Calculated properties

## Sr2Ga3 (space group Fdd2), (100) surface, 15.6 Å film
r2SCAN results
average DOS within approximately ±0.2 eV of the Fermi level: 0.531 states/eV per atom